r2SCAN+U run on monoclinic Cu4Fe2O5 in #7 finished: elastic shear modulus = 14 GPa, modulus of elasticity in tension = 39 GPa
r2SCAN meta-GGA run on YMn2GeC in Cmcm finished: elastic shear modulus = 70 GPa, modulus of elasticity in tension = 169 GPa
r2SCAN meta-GGA run on ScCoB4 in Pbam finished: elastic shear modulus = 185 GPa, modulus of elasticity in tension = 441 GPa
r2SCAN meta-GGA run on cubic CdGa6GeAs8 in #216 finished: elastic shear modulus = 38 GPa, modulus of elasticity in tension = 96 GPa
r2SCAN meta-GGA run on rhombohedral YCoCdZn3 in #160 finished: elastic shear modulus = 44 GPa, modulus of elasticity in tension = 113 GPa
r2SCAN meta-GGA run on orthorhombic Ir3MoO8 in #71 finished: elastic shear modulus = 100 GPa, modulus of elasticity in tension = 269 GPa
r2SCAN meta-GGA run on CsMgMnBi2 in I-4m2 finished: elastic shear modulus = 11 GPa, modulus of elasticity in tension = 28 GPa
r2SCAN meta-GGA run on rhombohedral ordered Mg0.5Zn0.5MoN2 in #160 finished: elastic shear modulus = 120 GPa, modulus of elasticity in tension = 312 GPa
r2SCAN meta-GGA run on tetragonal Na3AlRu2Si2O12 in #142 finished: elastic shear modulus = 74 GPa, modulus of elasticity in tension = 186 GPa
r2SCAN meta-GGA run on tetragonal Ga6AlAs7 in #119 finished: elastic shear modulus = 47 GPa, modulus of elasticity in tension = 117 GPa
r2SCAN meta-GGA run on orthorhombic FeNiB in #62 finished: elastic shear modulus = 129 GPa, modulus of elasticity in tension = 329 GPa
r2SCAN meta-GGA run on orthorhombic Th4NiBC2 in #38 finished: elastic shear modulus = 47 GPa, modulus of elasticity in tension = 122 GPa
r2SCAN meta-GGA run on tetragonal TiWB2 in #109 finished: elastic shear modulus = 234 GPa, modulus of elasticity in tension = 556 GPa
r2SCAN+U+rVV10 run on trigonal MnCr2O8 in #147 finished: elastic shear modulus = 28 GPa, modulus of elasticity in tension = 65 GPa
r2SCAN meta-GGA run on rhombohedral ScAl(BO3)2 in #148 finished: elastic shear modulus = 112 GPa, modulus of elasticity in tension = 284 GPa
r2SCAN+rVV10 run on hexagonal MoP2S2 in #194 finished: elastic shear modulus = 35 GPa, modulus of elasticity in tension = 85 GPa
r2SCAN meta-GGA run on tetragonal copper cobaltite in #141 finished: elastic shear modulus = 86 GPa, modulus of elasticity in tension = 229 GPa
r2SCAN meta-GGA run on tetragonal Li2AuF6 in #136 finished: elastic shear modulus = 18 GPa, modulus of elasticity in tension = 47 GPa
r2SCAN meta-GGA run on NaMn2Ge2 in I4/mmm finished: elastic shear modulus = 31 GPa, modulus of elasticity in tension = 78 GPa
r2SCAN+U run on tetragonal HfW4O12 in #139 finished: elastic shear modulus = 107 GPa, modulus of elasticity in tension = 267 GPa
r2SCAN meta-GGA run on triclinic Na2SnOsO6 in #2 finished: elastic shear modulus = 38 GPa, modulus of elasticity in tension = 98 GPa
r2SCAN+rVV10 run on monoclinic ordered Cd0.5Zn0.5GeAsP in #5 finished: elastic shear modulus = 41 GPa, modulus of elasticity in tension = 104 GPa
r2SCAN+rVV10 run on orthorhombic K2TeSe2 in #36 finished: elastic shear modulus = 13 GPa, modulus of elasticity in tension = 32 GPa
r2SCAN+U run on trigonal Ag7Mg7Fe3AlO3F27 in #143 finished: elastic shear modulus = 37 GPa, modulus of elasticity in tension = 98 GPa
r2SCAN meta-GGA run on orthorhombic MnAs2 in #58 finished: elastic shear modulus = 48 GPa, modulus of elasticity in tension = 118 GPa
r2SCAN meta-GGA run on Ta3Mn3C in P4/mmm finished: elastic shear modulus = 81 GPa, modulus of elasticity in tension = 206 GPa
r2SCAN meta-GGA run on orthorhombic V4N3 in #55 finished: elastic shear modulus = 156 GPa, modulus of elasticity in tension = 388 GPa
r2SCAN meta-GGA run on trigonal Mn2N3 in #164 finished: elastic shear modulus = 24 GPa, modulus of elasticity in tension = 64 GPa
r2SCAN+U run on monoclinic Fe6AlTi4O16(AsO4) in #5 finished: elastic shear modulus = 50 GPa, modulus of elasticity in tension = 132 GPa
r2SCAN meta-GGA run on triclinic Ga27As25N2 in #1 finished: elastic shear modulus = 49 GPa, modulus of elasticity in tension = 121 GPa
r2SCAN+U run on monoclinic NaTlRhMo2O3(PO4)3 in #11 finished: elastic shear modulus = 62 GPa, modulus of elasticity in tension = 160 GPa
r2SCAN meta-GGA run on tetragonal MnNiRhAl2 in #107 finished: elastic shear modulus = 73 GPa, modulus of elasticity in tension = 189 GPa